Simulation summary

ZrTiCSe in No. 164 by r²SCAN -> shear modulus 118 GPa, Young's modulus 285 GPa, Poisson ratio 0.21, density 6.37 g/cm³, hydrostatic bulk modulus 163 GPa, universal anisotropy index 0.08
V(CN2)F in No. 63 by r²SCAN+rVV10 -> computed band gap 0.82 eV
C18H30Cl2O2P2PtS2 in No. 2 by r²SCAN+rVV10 -> mean Bader charge (Pt) 0.21 e, mean Bader charge (H) 0.07 e, mean Bader charge (C) -0.19 e, mean Bader charge (P) 2.12 e, mean Bader charge (O) -1.40 e, mean Bader charge (S) 0.27 e
La2IrTe in No. 160 by r²SCAN+rVV10 -> computed band gap with spin-orbit coupling 0.00 eV
LiPuHfS4 in Imma by r²SCAN -> magnetisation 0.35 T
Tl2GaPuBr6 in No. 14 by r²SCAN+U -> mean Bader basin volume (Tl) 33.1 Å³, mean Bader basin volume (Ga) 24.3 Å³, mean Bader basin volume (Pu) 21.4 Å³, mean Bader basin volume (Br) 40.1 Å³
C12H14AgN7O3 in No. 15 by r²SCAN+rVV10 -> hole mass (at 8° from [101]) 1.4 m_e, hole mass (along b) 1.7 m_e, hole mass (at 16° from [10−1]) 2.6 m_e
BaAsO3 in No. 1 by r²SCAN -> elastic constant (C44) 15.9 GPa, elastic constant (C55) 18.2 GPa, elastic constant (C66) 25.7 GPa, elastic constant (C14) 5.7 GPa, elastic constant (C15) 2.7 GPa, elastic constant (C16) -11.7 GPa
ZrNiAl-type LaPtSn by r²SCAN -> unscreened plasma energy of free electrons 2.09 eV, least unscreened plasma energy over polarisations 1.60 eV, lowest plasmon 13.48 eV, plasmonic quality −ε1/ε2 at 633 nm 0.03, sunlight absorbed by an opaque piece 47 %, daylight through a 10 nm film 24 %
CsRbPb2Sb2 in No. 156 by r²SCAN shifted to the HSE06 gap with spin–orbit coupling -> refractive index at 589 nm (across c) 3.96, refractive index at 589 nm (along c) 2.98
MnNbTe5 in No. 63 by r²SCAN+rVV10 -> states at Fermi level with spin-orbit coupling 0.24 per eV per atom
ZrTa4Nb5 in No. 123 by r²SCAN -> width of hyperbolic range 0.00 eV, mean interband ε2 from 800 to 2500 nm 28